Computed values

With r2SCAN+rVV10//rev-vdW-DF2, we obtain for MoF3* → MoF2* + F* on the Si-terminated tetragonal MoSi2(112) surface (remark: the same calculation in rev-vdW-DF2 missed its lab check; further bonds break past the saddle) an ETS − EIS, with the adsorbed reactant as initial state of 0.10 eV.
Calculations on Ta(NH)Br3(ads) → Ta(NH)Br2(ads) + Br(ads) on ε-TaN(10-11) (N termination) with optB88-vdW//rev-vdW-DF2 (remark: the same calculation in rev-vdW-DF2 missed its lab check) yield an ETS − EIS, with the adsorbed reactant as initial state of 0.08 eV.
With rev-vdW-DF2, we obtain for CH3NC* dissociation to CH2NC* + H* on the IrAl(110) surface exposing both Al and Ir (remark: this method missed its lab check) an ETS − EIS, with the adsorbed reactant as initial state of 1.18 eV.
Calculations on the reaction SiCl3* → SiCl2* + Cl* on Ir(111) with r2SCAN+rVV10//rev-vdW-DF2 (remark: the same calculation in rev-vdW-DF2 missed its lab check) yield an ETS − EIS, with the adsorbed reactant as initial state of 0.32 eV.